Simulation summary

Formula & System & Functional & Remark & Result \\
\hline
solid Lu(iPr-guan)3 & molecular crystal, space group P-1, 2 formula units per primitive cell, hypothetical packing copied from the Er analogue & PBE0-D4//rev-vdW-DF2 & the same calculation in rev-vdW-DF2 missed its lab check on differences between like compounds; melting and decomposition are ignored; this method overstates metal-organics' vapor pressures, on average over tenfold & decadic logarithm of the saturation pressure p_sat in Pa at 25 °C -1.9; decadic logarithm of the saturation pressure p_sat in Pa at 150 °C 4.0; decadic logarithm of the saturation pressure p_sat in Pa at 200 °C 5.5; decadic logarithm of the saturation pressure p_sat in Pa at 250 °C 6.7; sublimation temperature at 1 Torr vapor pressure 373 K \\
solid Al2(C7H17N2O)2(Me)4 (C7H17N2O has SMILES CN(C)CC([O-])CN(C)C) & molecular crystal, P-1 symmetry, 1 formula unit per primitive cell, putative structure isotypic with the In analogue, ordered stand-in for a disordered structure & rev-vdW-DF2 & this method missed its lab check on differences between like compounds; melting and decomposition are ignored; this method overstates metal-organics' vapor pressures, on average over tenfold; this functional's sublimation energies depend on the pseudopotentials & decadic logarithm of the saturation pressure p_sat in Pa at 25 °C -3.9; decadic logarithm of the saturation pressure p_sat in Pa at 75 °C -0.6; decadic logarithm of the saturation pressure p_sat in Pa at 125 °C 1.8; decadic logarithm of the saturation pressure p_sat in Pa at 175 °C 3.7; sublimation temperature at 1 Torr vapor pressure 406 K \\
solid Ag2(thd)2(PEt3)2 & molecular crystal in the P-1 structure, primitive cell of 2 formula units & PBE0-D4//rev-vdW-DF2 & the same calculation in rev-vdW-DF2 missed its lab check on differences between like compounds; melting and decomposition are ignored; this method overstates metal-organics' vapor pressures, on average over tenfold; a very soft mode may overstate the entropy and pressure & decadic logarithm of the saturation pressure p_sat in Pa at 25 °C -3.8; decadic logarithm of the saturation pressure p_sat in Pa at 125 °C 1.9; decadic logarithm of the saturation pressure p_sat in Pa at 175 °C 3.8; decadic logarithm of the saturation pressure p_sat in Pa at 225 °C 5.3; sublimation temperature at 1 Torr vapor pressure 402 K \\
solid Ti(C12H23P)2Cl4 (SMILES of C12H23P: C1CCC(PC2CCCCC2)CC1) & molecular crystal in the P21/c structure, primitive cell of 2 formula units & r2SCAN-D4//rev-vdW-DF2 & the same calculation in rev-vdW-DF2 missed its lab check on differences between like compounds; melting and decomposition are ignored; this method overstates metal-organics' vapor pressures, on average over tenfold & decadic logarithm of the saturation pressure p_sat in Pa at 25 °C -10.2; decadic logarithm of the saturation pressure p_sat in Pa at 275 °C 3.8; decadic logarithm of the saturation pressure p_sat in Pa at 325 °C 5.1; decadic logarithm of the saturation pressure p_sat in Pa at 375 °C 6.3; sublimation temperature at 1 Torr vapor pressure 498 K \\
solid Ag(C8H23Si3)(C11H20N2) (C8H23Si3 has SMILES CC[Si-]([Si](C)(C)C)[Si](C)(C)C, C11H20N2 has SMILES CC(C)(C)n1[c-][n+](C(C)(C)C)cc1) & molecular crystal in the P-1 structure, primitive cell of 2 formula units & rev-vdW-DF2 & this method missed its lab check on differences between like compounds; melting and decomposition are ignored; this method overstates metal-organics' vapor pressures, on average over tenfold; a very soft mode may overstate the entropy and pressure; this functional's sublimation energies depend on the pseudopotentials & decadic logarithm of the saturation pressure p_sat in Pa at 150 °C 0.5; decadic logarithm of the saturation pressure p_sat in Pa at 200 °C 2.5; decadic logarithm of the saturation pressure p_sat in Pa at 250 °C 4.1 \\
solid In(C7H14NOS)3 (C7H14NOS has SMILES CC(C)N(C(=O)[S-])C(C)C) & molecular crystal in the P-1 structure, primitive cell of 2 formula units & r2SCAN+rVV10//rev-vdW-DF2 & the same calculation in rev-vdW-DF2 missed its lab check on differences between like compounds; melting and decomposition are ignored; a very soft mode may overstate the entropy and pressure & decadic logarithm of the saturation pressure p_sat in Pa at 200 °C 0.4 \\
solid Ga2(C6H14NO)2(Me)4 (C6H14NO has SMILES CC(C)N([O-])C(C)C) & hypothetical molecular crystal built by substitution in the Al analogue's structure, P-1, 1 f.u. in the primitive cell & r2SCAN+rVV10//rev-vdW-DF2 & the same calculation in rev-vdW-DF2 missed its lab check on differences between like compounds; melting and decomposition are ignored & decadic logarithm of the saturation pressure p_sat in Pa at 25 °C -4.7; decadic logarithm of the saturation pressure p_sat in Pa at 100 °C -0.2; decadic logarithm of the saturation pressure p_sat in Pa at 150 °C 1.9; decadic logarithm of the saturation pressure p_sat in Pa at 200 °C 3.6; sublimation temperature at 1 Torr vapor pressure 429 K \\